Simulation summary

Task: estimate the PET-OMat-S (machine-learned potential) result for intermetallic Hf₂ZrNi (Pnma).
Answer: average volume per atom 19.7 Å3/atom

Q: What does vdW-DF-C09 give for Co substituting for Ti in TiIrSi (Pnma) (1 in 8)?
A: The average DOS within approximately ±0.4 eV of the Fermi level is 0.670 states/eV per atom, the spin polarization near the Fermi level is 0.91 %, the net spin magnetic moment per cell is 0.736 μ_B and the largest local magnetic moment (spin contribution) is 0.661 μ_B.

Task: estimate the DFT-LDA result for an ultrathin sheet of CrSeBr (P3m1) (1 layer).
Answer: magnetization M 1.00 μ_B/atom

Task: estimate the r2SCAN meta-GGA result for a slab model of the (100) surface of potassium sodium vanadium selenide KNa₂VSe₄ (about 11 Å thick (on the ordered crystal's own axes)).
Answer: CBM depth below vacuum 4.59 eV

Task: estimate the DFT (PBEsol) result for the (11-20) surface of RbLaS2 (R-3m) (6.4 Å film).
Answer: ionization potential (IP) 4.02 eV

Task: estimate the HSE06 hybrid DFT result for the point defect Cr_V (next to 4 Ti and 4 V) in intermetallic TiV₂Ir (F-43m) (1 in 16).
Answer: substitution energy E_sub 0.82 eV

Q: What does r2SCAN meta-GGA give for Ca4GeSe5 (I4)?
A: The calculated width of the largest electronic gap close to E_F is 2.466 eV and the calculated energy of the lowest unoccupied state relative to the highest occupied state is 2.466 eV.

Q: What does DFT (PBEsol) give for PbSb2O6-type MnSb₂O₆(11-20) (7.8 Å film)?
A: The WF is 5.80 eV.

Task: estimate the r2SCAN+D3(BJ) result for the point defect Zr_Nb (site 3 of 3) in 4Ha-NbSe₂ (1 in 12).
Answer: a 3.480 Å, c-axis lattice parameter 25.35 Å, average distance from the dopant site to its 6 nearest neighbors 2.678 Å and relative change in volume per atom 1.186 %

Task: estimate the DFT-LDA result for the (11-20) surface plane of rubidium thallium zinc antimonide RbTlZn₂Sb₂ (P-3m1) (6.8 Å film).
Answer: ionization potential (IP) 3.92 eV

Task: estimate the PET-OMat-S (machine-learned potential) result for the lanthanum iridium cobalt phosphide LaIrCoP₂ (I-4m2).
Answer: K_0 117 GPa

Q: What does WC give for Cs₂HOCl (P2₁/m) (remark: doubtful: it includes the strain energy of another functional's geometry)?
A: The formation enthalpy is -1.60 eV atom⁻¹.

Q: What does TM give for the iron cobalt nitride FeCo₃N₄ (P-43m) (remark: doubtful: the cell and its end members may not have kept one structure)?
A: The alloy formation enthalpy from the F-43m parent compounds CoN and FeN is -13.01 meV atom⁻¹.

Task: estimate the PET-MAD-S 1.6 (machine-learned potential) result for the point defect Hᵢ⁰ in intermetallic La₂Pd₄GaAl₃ (C222) (30-atom cell, from the pure elements) (remark: doubtful: it relaxed to a cell whose proportions differ from the given one's by over 8%).
Answer: energy of formation -0.12 eV

Q: What does r2SCAN meta-GGA give for the point defect Mo_Sc in scandium zirconium sulfide ScZrS (P4/nmm) (1 in 8) (remark: doubtful)?
A: The c-axis lattice parameter is 9.192 Å and the average distance from the dopant site to its 5 nearest neighbors is 2.649 Å.

Q: What does r2SCAN meta-GGA give for the (001) surface plane of scandium niobium germanide ScNbGe (P4/nmm) (14.8 Å film)?
A: The surface energy γ is 1.11 J/m².

Task: estimate the DFT (PBEsol) result for Au substituting for Cu in HgBa2CuO4 (P4/mmm) (1 in 4) (remark: doubtful: two programs disagree under PBEsol).
Answer: substitution energy E_sub 1.62 eV

Task: estimate the HISS result for ordered Cd₀.₅Zn₀.₅O(100) (Pna2₁) (14.7 Å film) (remark: doubtful: it includes the strain energy of another functional's geometry).
Answer: surface energy γ 0.92 J/m²

Q: What does HSE06 hybrid DFT give for the lanthanum copper sulfide LaCuS₂ (P2₁/c)?
A: The calculated width of the largest electronic gap close to E_F is 2.287 eV and the calculated energy of the lowest unoccupied state relative to the highest occupied state is 2.287 eV.

Q: What does vdW-DF-cx give for intermetallic CoPtPdNi(100) (I-4m2) (7.5 Å film)?
A: The WF is 5.03 eV.

Q: What does DFT (PBEsol) give for the (11-20) surface plane of magnesium rhodium tin germanide Mg₄Rh₂SnGe (P-6m2) (6.6 Å film)?
A: The surface energy γ is 1.16 J/m².

Q: What does TM give for Ru5Si3 (P63/mcm)?
A: The average DOS within approximately ±0.4 eV of the Fermi level is 0.680 states/eV per atom.

Task: estimate the SevenNet-l3i5 (machine-learned potential) result for the (110) surface of ZrTi2Fe3 (P4/mmm) (6.3 Å film).
Answer: surface energy γ 1.57 J/m²

Q: What does r2SCAN+rVV10 give for an ultrathin sheet of SnB₂O₃F₂ (P31m) (2 layers)?
A: The cleavage energy E_cl is 1.99 J/m².

Q: What does r2SCAN meta-GGA give for the (010) surface of CuHg2InSe4 (Cm) (10.5 Å film)?
A: The calculated smallest direct gap is 0.604 eV.

Task: estimate the WC result for Cd₄HgSeTe₄ (I-4) (remark: doubtful: it includes the strain energy of another functional's geometry).
Answer: formation enthalpy -0.36 eV atom⁻¹

Q: What does r2SCAN+SOC give for ordered Ba₁.₅Ca₀.₅Mg(101) (P4/mmm) (8.2 Å film)?
A: The average DOS within approximately ±0.2 eV of the Fermi level is 1.119 states/eV per atom.

Task: estimate the HSE03 result for the (001) surface of TaNbGe (Pnma) (16.9 Å film).
Answer: WF 4.24 eV

Task: estimate the r2SCAN meta-GGA result for the point defect V_Te⁰ (next to 3 Ni and 1 Ti) in titanium nickel telluride TiNi₂Te₃ (P2₁/m) (24-atom cell).
Answer: average DOS within approximately ±0.4 eV of the Fermi level 0.745 states/eV per atom

Q: What does DFT (PBEsol) give for MnNiZn3Cd3 (Amm2)?
A: The avg. distance from Cd to its 12 NNs is 2.799 Å.

Q: What does r2SCAN meta-GGA give for the (010) surface plane of silver tin selenide Ag₂SnSe₃ (Fdd2) (6.4 Å film)?
A: The calculated band gap E_g is 0.27 eV.
As measured, bulk Ag2SnSe3 (phase not stated) has a band gap of 0.81 eV (293 K, photoelectric measurements).

Q: What does r2SCAN+SOC give for intermetallic HfAu₅(010) (Cmmm) (12.0 Å film) (remark: doubtful: it includes the strain energy of another functional's geometry)?
A: The surface energy γ is 1.06 J/m².